Computed values

r2SCAN+rVV10 predicts that the reaction Hf(MeCp)2Me(OMe) → C14H19HfO* + H* (by C-H scission; Hf(MeCp)2Me(OMe) = methoxo(methyl)bis(methylcyclopentadienyl)hafnium) at a full inhibitor layer of butylphosphonic acid (bound by BuPO3H2 → PC4H10O3* + ½ H2; 5.7 per nm²), less one molecule per cell, on clean Ru(0001) (1.57 nm² cell) (remark: an unconfirmed saddle; the reference layer relaxed to a lower form) has a Bader charge of the reacting Ru atom at the transition state of 0.09 e, a Bader charge of the reacting C atom at the transition state of -0.08 e and a Bader charge of the reacting H atom at the transition state of -0.18 e.

B3LYP-D4/C-PCM with no outer waters predicts that [TaO(C<sub>3</sub>H<sub>2</sub>O<sub>4</sub>)(OH)<sub>2</sub>(H<sub>2</sub>O)]− in water (distorted octahedral, singlet, ligand bound by 2 carboxyl O; ligand, in any protonation state: malonate) has a highest harmonic wavenumber of 3828 cm-1.

r2SCAN+rVV10 gives a regular As-As bond near the interface of Al2O3 on As-terminated In0.5Ga0.5As(001) (1.2 Å into the In0.5Ga0.5As from interface 1, the upper As-terminated (001) face of In0.5Ga0.5As against Al2O3, total charge 0, reaction: among the atoms of As-As + HF, a step that breaks As-As, Al-O and F-H and forms As-As, As-H, Al-F and Al-F) (remark: one path at one site in one model; a more direct path may be much lower; an end point may not be fully relaxed; not checked against measurements) a reverse barrier of 1.79 eV.

LAK on r2SCAN geometries predicts that an O atom (bonded to 4 Zn at 1.95 to 2.06 Å) in amorphous GaZnO_x (Ga/Zn = 1/5) (defect-free, quenched sample 2) (remark: such values missed their lab check; a learned potential made the glass) has a quadrupole coupling C_Q of ¹⁷O of 1.49 MHz.

DFT-r2SCAN gives Mg/Si co-substituted wurtzite GaN with cation-site fractions of 12.5% Mg and 12.5% Si (stress-free, one quasi-random Ga36Mg6Si6N48 cell) (remark: the same calculation in r2SCAN+rVV10 missed its lab check) an optical permittivity perpendicular to c of 5.11 and an optical permittivity along c of 5.28.

HSE06 on r2SCAN geometries gives a Ga atom (bonded to 5 O at 1.89 to 2.04 Å) in amorphous InGaZnO_x (In/Ga/Zn molar ratio 10/1/1) (defect-free, quenched sample 3) (remark: such values missed their lab check; a learned potential made the glass) a quadrupole coupling C_Q of ⁷¹Ga of -9.4 MHz.

r2SCAN on r2SCAN+rVV10 geometries predicts that a C atom (bonded to 2 H, N and C; one of 2 alike) of intact adsorbed HNEt2 on amorphous Al2O3 with 7.2 OH per nm² (coverage 0.90 per nm²) (remark: one small patch, and a learned potential made the glass; the surface is metastable, as it has a lower form) has a Bader charge of C (ground state) of 0.32 e, a Bader charge of C (with the core hole, counting its charge) of -0.78 e, an adsorbate's gain of Bader electrons with the core hole (which overstates the charge transfer) of 0.09 and a range of the initial-state C 1s shifts over the like atoms (highest less lowest) of 0.13 eV.

r2SCAN+rVV10 gives lone lithium atom on a free-standing one-layer 1T-TiS<sub>2</sub> membrane with one missing S atom in the top face (remark: this method missed its lab check) a binding energy (at its deepest site, against the free atom, positive if bound) of 3.48 eV, an energy relative to the free atom (at the transition state for passing through) of -1.27 eV, an energy relative to bulk Li (at its deepest site) of -1.86 eV, an energy relative to bulk Li (at the transition state for passing through) of 0.35 eV, an energy relative to an adatom on the pristine sheet (at its deepest site) of 0.02 eV and an energy relative to an adatom on the pristine sheet (at the transition state for passing through) of 2.23 eV.

r2SCAN+rVV10 predicts that single Y atom on freestanding pristine monolayer 1T-SnS<sub>2</sub> (remark: this method missed its lab check; a lower path may be missing; may not be converged) has an energy relative to the free atom (at the transition state for passing through) of -3.71 eV and an energy relative to bulk Y (at the transition state for passing through) of 0.62 eV.

r2SCAN+rVV10 predicts that La-doped wurtzite Al<sub>0.75</sub>Sc<sub>0.25</sub>N with La on 8.33% of cation sites ((0001) film at +3% biaxial strain, one quasi-random Al32Sc12La4N48 cell, single domain) has a clamped-ion piezoelectric constant e33 of -0.36 C/m², an internal-strain part of the piezoelectric constant e33 of 3.48 C/m² and a clamped-ion elastic constant C33 of 332 GPa.

DFT (LDA) predicts that Ca/Si co-substituted wurtzite AlN with cation-site fractions of 25% Ca and 25% Si (stress-free, one quasi-random Al24Ca12Si12N48 cell, lowest unconstrained path found for polarization reversal in 48 formula units) (remark: not checked against measurements; the path passes a structure below both polar states) has a switching barrier of 28.0 meV per formula unit.

optB88-vdW//rev-vdW-DF2 gives the reaction SiIOCH(CH2N(CH3)2)(CH3)* → dmap* + SiI* on Ni-terminated δ-Ni2Si(100) (axes b < a < c) (dmap: 1-dimethylamino-2-propoxide) (remark: not checked against measurements; a bond is so stretched that an adsorbate may be little more than its pieces) a reaction energy (each species adsorbed separately) of 0.35 eV.

optB88-vdW//rev-vdW-DF2 gives CH<sub>3</sub>CHCH* dissociation to CH<sub>3</sub>CCH* + H* on the NiSi(111) surface exposing both Ni and Si (remark: not checked against measurements) a reaction energy (each species adsorbed separately) of 0.11 eV.

DFT-r2SCAN predicts that an O atom (bonded to 1 Ga and 3 Zn; 3.93 Å from the defect) at interstitial H (charge +1; as a hydroxyl; nearest metals Zn at 2.4 Å, In at 2.6 Å, In at 2.7 Å, Zn at 2.9 Å and Zn at 3.0 Å) in amorphous InGaZnO4 (cooled at 3 K/ps) (remark: not checked against measurements; a learned potential made the glass; without the cell's charged background, about 0.2 eV higher per unit of positive charge; with the core hole its sign may differ) has an initial-state O 1s binding-energy shift (relative to its element's mean in the defect-free film) of -0.41 eV and an initial-state O 1s binding-energy shift (relative to the same atom without the defect) of -0.01 eV.

r2SCAN with a full core hole predicts that an O atom (neighbours Ga at 1.86 Å (which has 3 O), Ga at 1.89 Å (5 O), Zn at 1.93 Å (4 O); 2.48 Å from the defect) at an O vacancy (charge 0; the missing O was bonded to 2 Ga and 1 Zn; nearest metals Ga at 1.5 Å, Ga at 1.6 Å, Zn at 2.1 Å, Zn at 3.4 Å and Ga at 3.5 Å) in amorphous InGaZnO_x (In/Ga/Zn molar ratio 1/2/1) (1 eV broadening, energy scale calibrated to ZnO's measured peak) (remark: not checked against measurements; a learned potential made the glass) has a peak cross-section of the O K-edge absorption (1st of 3 peaks) of 0.96 Mb, a peak cross-section of the O K-edge absorption (2nd of 3 peaks) of 0.84 Mb and a peak cross-section of the O K-edge absorption (3rd of 3 peaks) of 0.56 Mb.

ωB97M-V//ωB97X-D3(BJ) predicts that the homogeneous gas reaction in which Rh(CH<sub>2</sub>CHCH<sub>2</sub>)(CO) oxidatively adds NH<sub>3</sub> to afford RhH(CH<sub>2</sub>CHCH<sub>2</sub>)(NH<sub>2</sub>)(CO) has a Eckart tunneling factor at the highest transition state (100 °C) of 1.6, a Eckart tunneling factor at the highest transition state (200 °C) of 1.4, a Eckart tunneling factor at the highest transition state (300 °C) of 1.2 and a Eckart tunneling factor at the highest transition state (400 °C) of 1.2.

ωB97M-V/SMD//B3LYP-D4 gives the first transition state in the aqueous cleavage of the Nb-N bond of NbO(OH)2-NHNbO(OH)2 (a cluster model of the oxidised surface of a nitride of Nb) by H3PO4 (3 further explicit waters, etchant at 1 mol/L, a path on which the metal first binds the new group; at this point: Nb-O forms) a Nb-N Wiberg bond order (bond to the leaving group) of 0.59, an intrinsic atomic orbital charge on the central Nb of 1.88 e and an intrinsic atomic orbital charge on the leaving N of -0.96 e.

DFT-r2SCAN predicts that an O atom (bonded to 3 In and 1 Zn; 2.39 Å from the defect) at an O vacancy holding two H (charge 0; as two H on metals; the missing O was bonded to 4 In; nearest metals In at 1.9 Å, In at 2.4 Å, In at 2.6 Å, In at 3.5 Å and In at 3.6 Å) in amorphous InGaZnO_x (In/Ga/Zn molar ratio 2/1/1) (remark: not checked against measurements; a learned potential made the glass; includes a lasting rearrangement of the glass; with the core hole its sign may differ) has an initial-state O 1s binding-energy shift (relative to its element's mean in the defect-free film) of 0.37 eV and an initial-state O 1s binding-energy shift (relative to the same atom without the defect) of 0.11 eV.

LDA on r2SCAN geometries predicts that the (111) coherent twin boundary in C (Fd-3m) (with 10×10²⁰ free holes per cm³) (remark: not checked against measurements) has a fault energy of 106 mJ/m².

transition-state theory on r2SCAN+rVV10 predicts that the reaction O-H* + Ru(EtCp)(dmpd) → O-Ru(dmpd)* + EtCpH (Ru(EtCp)(dmpd) = (2,4-dimethylpentadienyl)(ethylcyclopentadienyl)ruthenium) on β-Si3N4(0001) with 6.0 OH and 6.0 NH per nm² (1.50 nm² cell, gas at 10 Pa) (remark: this method missed its lab check on sticking probabilities; the slab has a lower form; with estimated vibrations) has a log10 of the prefactor of the reaction from the adsorbed state in s⁻¹ (250 °C) of 12.6 and a log10 of the rate constant of the reaction from the adsorbed state in s⁻¹ (250 °C) of -3.8.

DFT-HSE06 predicts that substitutional Mn on the Hf site in monoclinic HfO<sub>2</sub> (P2<sub>1</sub>/c) (charge -2, spin 5/2, about C1 symmetry, nucleus: O with 2 Hf at 1.98 to 1.99 Å and 1 Mn at 2.24 Å, 2.24 Å from the atom with the most spin) (remark: the sign means little, as η is near 1) has a quadrupole coupling eQVzz/h of ¹⁷O of 0.65 MHz and a field-gradient asymmetry η of 0.96.

DFT-r2SCAN gives vacancy-assisted Ag migration in Rh (Fm-3m) (on Rh's site, paired with a vacancy of Rh) a Bader charge of Ag (in the lowest state) of 0.06 e, a magnetic moment of Ag (in the lowest state) of 0.0 μB, a relaxation volume (in the lowest state) of -1.6 Å³ and a shortest Ag-Rh distance (in the lowest state) of 2.68 Å.

binary-encounter-Bethe (BEB) theory on Hartree-Fock orbitals with an ωB97M-V threshold gives gaseous SiEt3Cl (name: chlorotriethylsilane) (remark: not checked against measurements) a total electron-impact ionization cross section at 10 eV of 0.0225 Å², a total electron-impact ionization cross section at 12 eV of 0.596 Å², a total electron-impact ionization cross section at 15 eV of 2.49 Å², a total electron-impact ionization cross section at 20 eV of 7.66 Å², a total electron-impact ionization cross section at 30 eV of 15.2 Å² and a total electron-impact ionization cross section at 50 eV of 21.4 Å².

one-shot HSE06 on r2SCAN+rVV10 orbitals and geometries predicts that free-standing wz-AlN(10-10) (bulk space group P6_3mc, thickness of 2 cation layers) (bare) (remark: not checked against measurements; it may have no barrier to the lower form; only metastable; the k-mesh can miss a band edge) has an ionisation energy (mean of both faces) of 6.49 eV, an electron affinity (mean of both faces) of 2.73 eV and a calculated band gap (counting any surface states) of 3.77 eV.